{"formula": "orthorhombic InGa2", "sg": "Imma", "xc": "r2SCAN meta-GGA", "mean Bader charge (In) [e]": 0.27, "mean Bader charge (Ga) [e]": -0.13}
{"formula": "tetragonal HfPt6Zn", "sg": "P4/mmm", "xc": "r2SCAN meta-GGA", "quadrupole coupling size (Zn) [MHz]": 1.78, "highest NQR line (Zn) [MHz]": 0.534}
{"formula": "trigonal BaMgNiF6", "sg": "P-31c", "xc": "r2SCAN+U", "mean Bader basin volume (Ba) [Å³]": 26.0, "mean Bader basin volume (Mg) [Å³]": 4.5, "mean Bader basin volume (Ni) [Å³]": 8.8, "mean Bader basin volume (F) [Å³]": 15.8}
{"formula": "rhombohedral CsRb2Ag3Sb2", "sg": "R-3m", "xc": "r2SCAN+rVV10", "energy of formation [eV/atom]": -0.42}
{"formula": "monoclinic C12H8N2O4S", "sg": "C2/c", "xc": "r2SCAN+rVV10", "electron mass (along [101]) [m_e]": 1.3, "electron mass (at 25° from a) [m_e]": 14, "electron mass (along b) [m_e]": 34}
{"formula": "orthorhombic Ba2Zn2F9", "sg": "Pnma", "xc": "HSE06 hybrid DFT", "hole mass in the heaviest direction [m_e]": 36, "hole density of states mass [m_e]": 5.9, "effective density of valence states at 300 K [per cm³]": 3.6e+20}
{"formula": "rhombohedral Y8Sn3Te4Se", "sg": "R-3m", "xc": "r2SCAN+rVV10", "volume [Å³/atom]": 28.9}
{"formula": "RhZn2In", "sg": "I4/mmm", "xc": "r2SCAN meta-GGA", "electrons per atom (filled shells, Rh 4d)": 8.7, "band centre from the Fermi level (filled shells, Rh 4d) [eV]": -2.40, "electrons per atom (filled shells, Zn 3d)": 10, "band centre from the Fermi level (filled shells, Zn 3d) [eV]": -7.69, "electrons per atom (filled shells, In 5s)": 1.3, "band centre from the Fermi level (filled shells, In 5s) [eV]": -6.72}
{"formula": "tetragonal LaMg2InGa", "sg": "I4mm", "xc": "r2SCAN meta-GGA", "shear modulus [GPa]": 40.2, "Young's modulus [GPa]": 97.0, "Poisson ratio": 0.21, "density [g/cm³]": 5.00, "hydrostatic bulk modulus [GPa]": 55.0, "universal anisotropy index": 0.20}
{"formula": "trigonal TiVInC", "sg": "P-3m1", "xc": "r2SCAN meta-GGA", "bulk modulus [GPa]": 144}
{"formula": "triclinic C9H20ClO3PV", "sg": "P-1", "xc": "r2SCAN+rVV10", "net moment [μB/atom]": 0.03}
{"formula": "orthorhombic ZrRuRhZn", "sg": "Pmmm", "xc": "r2SCAN meta-GGA", "resistivity times mean free path along worst axis [×10⁻¹⁶ Ω m²]": 16.3}
{"formula": "cubic Cm2Sn2O7", "sg": "Fd-3m", "xc": "r2SCAN meta-GGA", "electron density of states mass [m_e]": 0.31, "effective density of conduction states at 300 K [per cm³]": 4.3e+18, "distance to the next conduction band of its spin [eV]": 1.45, "hole mass [m_e]": 2.7, "hole density of states mass [m_e]": 4.6, "effective density of valence states at 300 K [per cm³]": 2.5e+20}
{"formula": "trigonal V4Zn2CN", "sg": "P-3m1", "xc": "r2SCAN meta-GGA", "mean Bader charge (V) [e]": 1.17, "mean Bader charge (Zn) [e]": -0.56, "mean Bader charge (C) [e]": -1.82, "mean Bader charge (N) [e]": -1.76}
{"formula": "FeGaAl", "sg": "I4mm", "xc": "r2SCAN meta-GGA", "interband ε2 (0.5 eV)": 4.8, "interband ε2 (0.75 eV)": 12, "interband ε2 (1 eV)": 21, "interband ε2 (1.25 eV)": 20, "interband ε2 (1.5 eV)": 19, "interband ε2 (2 eV)": 21}
{"formula": "L12 Cu3Zn", "xc": "r2SCAN meta-GGA", "reflectance (450 nm) [%]": 50, "reflectance (550 nm) [%]": 72, "reflectance (633 nm) [%]": 87, "reflectance (650 nm) [%]": 89}
{"formula": "tetragonal Ti5Pd4P4", "sg": "I4/m", "xc": "r2SCAN meta-GGA", "energy of formation [eV/atom]": -1.02}
{"formula": "orthorhombic Mg6GaSi", "sg": "Amm2", "xc": "r2SCAN meta-GGA", "permittivity at 633 nm (ε1)": -12, "permittivity at 633 nm (ε2)": 27}
{"formula": "trigonal Ca3Pd9AuB2", "sg": "P-3m1", "xc": "r2SCAN meta-GGA", "states at Fermi level with spin-orbit coupling [per eV per atom]": 0.28}
{"formula": "Na2Si2O5", "sg": "P21/c", "xc": "r2SCAN meta-GGA", "elastic constant (C11) [GPa]": 123, "elastic constant (C12) [GPa]": 18.9, "elastic constant (C13) [GPa]": 29.3, "elastic constant (C22) [GPa]": 99.4, "elastic constant (C23) [GPa]": 22.3, "elastic constant (C33) [GPa]": 85.3}
{"formula": "orthorhombic Mg5PdAu2", "sg": "Pbam", "xc": "r2SCAN meta-GGA", "remark": "metallic, and in good metals electrons carry most of the heat", "bulk over shear modulus": 2.94, "longitudinal sound speed [km/s]": 3.88, "transverse sound speed [km/s]": 1.88, "mean sound speed [km/s]": 2.11, "Debye temperature [K]": 240, "minimum lattice thermal conductivity [W/(m K)]": 0.62}
{"formula": "tetragonal AlP (aluminum phosphide)", "sg": "P4_2/mnm", "xc": "r2SCAN shifted to the HSE06 gap", "calculated onset above band gap [eV]": 1.04, "onset of direct absorption at 10 per μm [eV]": 3.92, "direct absorption at 589 nm [per μm]": 0.00, "efficiency of an ideal solar cell 0.5 μm thick by direct absorption [%]": 1.3}
{"formula": "monoclinic Mg3Nb2O8", "sg": "C2/m", "xc": "r2SCAN meta-GGA", "electron density of states mass [m_e]": 4.4, "effective density of conduction states at 300 K [per cm³]": 2.3e+20, "distance to the next conduction band [eV]": 0.12, "hole mass [m_e]": 3.3, "hole density of states mass [m_e]": 7.7, "effective density of valence states at 300 K [per cm³]": 5.3e+20}
{"formula": "orthorhombic Hf4BN2", "sg": "Cmcm", "xc": "r2SCAN meta-GGA", "nearest neighbours (Hf–N) [Å]": 2.21, "nearest neighbours (Hf–B) [Å]": 2.38}